Simulation summary

Task: estimate the LAK + Landauer transport result for O at the Σ19 (331)[1-10] symmetric tilt grain boundary in fcc Cu (interstitial dopant, areal concentration 3.59×10¹⁸ m⁻²) (remark: the same calculation in r2SCAN missed its lab check on pure metals' clean boundaries; the solute changed the boundary's structure; may not be converged).
Answer: ΔRA relative to the clean boundary 0.151 fΩ m², specific resistance 0.415 fΩ m², mean electron reflection probability 32.4 % and ballistic Landauer conductance per unit area 0.7811 ×10¹⁵ S/m²

Q: What does r²SCAN + Landauer transport give for C_i at the (101) twin boundary in NiSi (MnP structure) (boundary loaded with 0.99 solute atoms per nm²) (remark: this method missed its lab check on pure metals' clean boundaries; a lower structure may exist; may not be converged)?
A: The ΔRA relative to the clean boundary is -0.35 fΩ m², the specific resistance is 1.32 fΩ m², the mean electron reflection probability is 45.2 % and the ballistic Landauer conductance per unit area is 0.3415 ×10¹⁵ S/m².